First-principles data

the reaction Ru(C2H5)Cp(CO)2* → Ru(C2H5)Cp(CO)* + CO* on Ru(10-15) precovered with 8.9 O per nm², 1.69 nm² cell by r2SCAN+rVV10//rev-vdW-DF2 (remark: the same calculation in rev-vdW-DF2 missed its lab check on clean surfaces' barriers; the layer rearranges into a higher form than its reference, and a lower one may exist; the layer has a lower arrangement that the search missed; the barrier may be too high, as the path starts above the reactants' lowest state; the search may have missed a lower arrangement of the layer) -> reaction barrier measured from the adsorbed reactant 0.86 eV
clean Mo(110) surface after addition of 21.5 H/nm², recoil ejection of Mo from the surface, Mo kicked along the outward surface normal, bonded to the surface by 10 Mo-Mo and 4 Mo-H bonds, 1.17 Å beneath the topmost atom, 0.84 nm² supercell, T = 0 K by PBEsol on r2SCAN geometries (remark: the same calculation in r2SCAN missed its lab check on differences between elements' cohesive energies) -> single-point removal energy of neutral Mo with no geometry optimization 10.84 eV
aqueous cleavage of the Si-N bond of Si(OPO(OH)2)(OH)2-NHSiH3 (a cluster model of nitride in phosphoric acid) by two HF, 3 additional explicit water molecules, 1 M preassociated etchant, associative pathway by PBE0-D3(BJ)/SMD//B3LYP-D4 (remark: this method missed its lab check; the change with temperature is unreliable; ωB97M-V's Si-N barriers are far below those from measured etch rates) -> log10 k (Eyring, per bond, k in s⁻¹, 80 °C, 1 M preassociated etchant) 6.6
one O2 molecule on a pristine isolated InSe monolayer, at the maximum of the minimum-energy path through the sheet by rev-vdW-DF2 on r2SCAN+rVV10 geometries (remark: the gas bonds to the opening on its way, and may stay there; the molecule can also react with the sheet) -> total spin moment M_s 2 μ_B
wurtzite Al0.67Sc0.33N(0001) capacitor with short-circuited Pt(111) electrodes, 8 cation planes thick, ordered alloy with zigzag chains of the rarer cation, fcc Pt strained to fit the film, abrupt single-domain model, with Nb in place of the metal of the electrode's first plane at its top interface, polarized toward the top interface, planes counted from the interface that the polarization points away from by r2SCAN+rVV10 (remark: not checked against measurements; an electrode reconstructed) -> out-of-plane polar displacement of cations relative to anions in cation layer 7 0.49 angstrom, out-of-plane polar displacement of cations relative to anions in cation layer 8 0.53 angstrom
4H-CSi, Si_{C}-Mg_{Si}, 4H polytype, charge -1, C3v symmetry, local vibrational mode: the 3rd highest of 4, 2-fold degenerate, in a phonon gap by RPBE at r2SCAN's lattice (remark: its lab check passed, but had no case like this) -> harm. freq. 671 1/cm
wurtzite AlN (P63mc, hexagonal), Sr_{Al}, charge +1, spin 1, about Cs symmetry, nucleus: N with 4 Al at 1.85 to 1.90 Å, 2.78 Å from the atom with the most spin, mean of 2 alike by PBEsol on HSE06 geometries (remark: the sign means little, as η is near 1) -> quadrupolar coupling constant C_Q for nitrogen-14 0.06 MHz
second intermediate in the aqueous cleavage of the Ge-O bond of Ge(OH)3-OSiH3 (a cluster model of SiGe's oxide) by acid hydrolysis with H3O⁺, 6 further explicit waters, etchant at 1 mol/L, associative path; at this point: adduct by ωB97M-V/SMD//B3LYP-D4 -> WBI(Ge–O_leaving) 0.40, IAO net charge q(Ge) of the central atom 1.75 e, q_IAO(leaving O) -0.84 e
amorphous indium-gallium oxide (1:2 In:Ga), O atom (bonded to 3 Ga; 3.02 Å from the defect) at interstitial H (charge -1; as H on metal; nearest metals Ga at 1.7 Å, In at 1.9 Å, In at 2.4 Å, Ga at 2.9 Å and Ga at 3.4 Å) by HSE06 on r2SCAN geometries (remark: such values missed their lab check; a learned potential made the glass; usually not the lowest form at this charge) -> electric quadrupole coupling constant C_Q of the O-17 nucleus 6.09 MHz
gaseous TeH(tBu), name: (tert-butyl)hydridotellurium by G0W0@ωB97X-D3(BJ)//ωB97X-D3(BJ) (remark: not checked against measurements) -> ionization energy of occupied level 2, counted from the highest, degenerate levels grouped 9.9 eV, ionization energy of occupied level 3, counted from the highest, degenerate levels grouped 11.7 eV, ionization energy of occupied level 4, counted from the highest, degenerate levels grouped 12.2 eV, ionization energy of occupied level 5, counted from the highest, degenerate levels grouped 13.4 eV, ionization energy of occupied level 6, counted from the highest, degenerate levels grouped 14.0 eV, ionization energy of occupied level 7, counted from the highest, degenerate levels grouped 15.4 eV
amorphous indium-zinc oxide (1:2 In:Zn), O atom (bonded to 4 Zn; 3.75 Å from the defect) at an O vacancy holding one H (charge -1; as H on metal; the missing O was bonded to 4 Zn; nearest metals Zn at 1.7 Å, Zn at 1.8 Å, Zn at 2.3 Å, Zn at 3.2 Å and Zn at 3.4 Å) by r2SCAN (remark: such values missed their lab check; a learned potential made the glass; it may ionize in a larger cell; metals trap two of the electrons, and in HSE06 such forms are almost never as stable as charge +1; includes a lasting rearrangement of the glass) -> electric quadrupole coupling constant C_Q of the O-17 nucleus 2.68 MHz, electric-field-gradient (EFG) asymmetry η 0.80
free-standing 6-cation-layer film of hexagonal P-3m1 La2O3 with (01-11) faces, planes indexed in a 3.9 × 3.9 × 6.1 Å lattice, (2×1) surface mesh, loading of 8 H2O/55 Å² on each face by r2SCAN+rVV10 (remark: not checked against measurements) -> mean metal–ligand bond length of surface OH species attached to 3 metal centres 2.50 angstrom, average Bader charge per surface OH group with 3 cation neighbors -0.74 e, mean metal–ligand bond length of surface OH species attached to 5 metal centres 2.74 angstrom, average Bader charge per surface OH group with 5 cation neighbors -0.76 e, mean q_Bader of H2O at the surface (cation coordination number 0) -0.02 e, mean metal–ligand bond length of surface H2O species attached to 2 metal centres 2.84 angstrom
monoclinic O2Zr (P21/c, monoclinic), N_{O}-F_{O}, charge +1, spin 1/2, on the O site with 3 Zr at a mean 2.09 Å and the O site with 3 Zr at a mean 2.09 Å, about C1 symmetry, nucleus: Zr with 6 O at 2.06 to 2.30 Å and 1 N at 2.15 Å, 2.15 Å from the atom with the most spin by r2SCAN on HSE06 geometries (remark: this charge is never the stable one) -> C_Q(⁹¹Zr) -22.3 MHz, spin density integrated over the atom's Voronoi cell 0.003 electrons
amorphous Ga-Zn oxide (Ga:Zn = 1:5), H atom (of a hydroxyl; nearest O at 0.968 and 2.20 Å; its O has Zn at 2.01 Å (which has 4 O), Zn at 2.03 Å (4 O), Zn at 2.07 Å (4 O)) at interstitial H (charge +1; as a hydroxyl; nearest metals Zn at 2.3 Å, Zn at 2.5 Å, Zn at 2.5 Å, Zn at 2.6 Å and Zn at 2.7 Å) by HSE06 on r2SCAN geometries (remark: such values missed their lab check, which had only other elements; a learned potential made the glass) -> NQCC C_Q for ²H 0.294 MHz, electric-field-gradient (EFG) asymmetry η 0.02
hydroxylated monoclinic-phase HfO2(-111) at 2.3 terminal plus 2.3 bridging OH per nm², reaction O-H* + BCl3 → O-BCl2* + HCl (first ligand exchange), in-plane supercell area of 1.31 nm² by RPBE//r2SCAN+rVV10 (remark: r2SCAN+rVV10 missed its lab check on barriers; a higher saddle may lie on the way; the saddle may be that of another motion) -> TS energy relative to isolated reactants -0.30 eV, activation energy of the back reaction from an intermediate 0.41 eV
amorphous In-Ga-Zn oxide (In:Ga:Zn = 2:3:1), Ga atom (bonded to 4 O; 3.41 Å from the defect) at an O vacancy holding one H (charge +1; as H on metal; the missing O was bonded to 1 In and 2 Ga; nearest metals Ga at 1.8 Å, In at 2.2 Å, Ga at 2.5 Å, Ga at 3.4 Å and Ga at 3.8 Å) by HSE06 on r2SCAN geometries (remark: such values missed their lab check; a learned potential made the glass) -> quadrupole interaction constant C_Q of the ⁷¹Ga nucleus 7.9 MHz
dissociation of adsorbed Ni(CH2CHCH2)2 into adsorbed Ni(CH2CHCH2)(CH2CHCH) and H on Ni/Si-terminated NiSi(010) (b < a < c setting) by RPBE//rev-vdW-DF2 -> reaction barrier measured from the adsorbed reactant 1.08 eV, saddle-point energy with respect to the gaseous reactant -0.60 eV
gas-phase ligand exchange Co(acac)2 + AlH(CH3)2 → CoH(acac) + Al(acac)(CH3)2, acac: acetylacetonate by ωB97X-D3(BJ) -> interatomic distance R(Co-H) of the newly created bond in the first product 1.58 angstrom, Mayer bond order between the newly bonded Co and H atoms in the first product 0.98, Hirshfeld atomic charge of cobalt in product 1 0.37 e, distance between the newly bonded Al and O atoms in the second product 1.85 angstrom, Al-O Mayer BO (bond formed, product 2) 1.34, Hirshfeld partial charge q(Al) in the second product 0.50 e
OH-terminated α-cristobalite SiO2(101) with 4.9 single Si-OH groups per nm², band of the torsion of OH bonded to Mo (one mode per cell) at the reacting site before the step O-MoCl3(OH)* + H2O → O-MoCl2(OH)2* + HCl (earlier: MoCl5 binds at O-H and loses Cl as HCl, then H2O replaces the grafted group's Cl with OH, releasing HCl), in-plane cell area of 1.6 nm² by r2SCAN+rVV10 (remark: such values missed their lab check in r2SCAN+rVV10; less sure, as it couples to atoms that were held) -> harm. freq. 784 1/cm, vibrational wavenumber in the harmonic approximation with hydrogen exchanged for deuterium 572 1/cm
Ge(100)-(2×1) saturated with coadsorbed OH and H (one of each per dimer, OH in a same-side arrangement along the row), etch step (*Ge)2(*GeH)Ge(OH) + H2O(g) → (*Ge)2Ge(OH)2 + *GeH2 (H2O breaking the Ge-Ge dimer bond), at the Ge whose 2.51 Å bond ruptures, initially bound to O at 1.80 Å and to Ge at 2.44, 2.45 and 2.51 Å, lateral cell area 1.28 nm² by HSE06-D3(BJ)//r2SCAN+rVV10 (remark: its k-points omit Γ, so the gap may be too wide) -> calculated thin-slab bandgap (before the etch step, surface states included) 1.77 eV, highest occupied level of the slab relative to the vacuum level before reaction -5.32 eV, lowest unoccupied level of the slab relative to the vacuum level before reaction -3.55 eV, calculated band gap of the thin slab with adsorbed products, including surface states 1.84 eV
InAl3P4 (P-43m), W on Al's site, an ordered alloy, in the growth that favours it most, with chemical potentials relative to the elements of -0.43 eV for W and -1.08 eV for Al by r2SCAN with HSE06 band edges (remark: not checked against measurements) -> defect formation energy at the valence band maximum (q = +3) 1.52 eV, defect formation energy at the valence band maximum (q = +2) 1.22 eV, defect formation energy at the valence band maximum (q = +1) 1.54 eV, defect formation energy at the valence band maximum (q = 0) 3.12 eV, defect formation energy at the valence band maximum (q = -1) 5.25 eV, defect formation energy at the valence band maximum (q = -2) 8.12 eV
a shorted capacitor of polar (Pca21) Hf0.5Zr0.5O2 (001) between Si-ended CoSi2(001) electrodes, 8 cation planes thick, ordered alloy, fluorite-type CoSi2 strained to fit the film, abrupt single-domain model, polarization counted from cubic fluorite, with 1/2 O added for each outermost cation at its top interface, polarized toward the top interface by LDA on r2SCAN+rVV10 geometries (remark: not checked against measurements; the electrode is strained by up to 5.1%; includes any change in the interface's reconstruction) -> energy relative to the stoichiometric interface (O2 reference at 0 K, uncorrected) -4.22 eV per O added
zinc-blende GaP (F-43m), Cd on Ga's site next to Te on P's site, charge 0, atom: Te with 3 Ga at 2.60 Å and 1 Cd at 2.78 Å, part of the defect by r2SCAN -> ground-state q_Bader(Te) -0.49 e
tantalum carbide (Ta2C) (P-3m1, trigonal), Be_{Ta} by RPBE on r2SCAN geometries (remark: not checked against measurements) -> solution energy of Be relative to bulk Be and bulk Ta 3.22 eV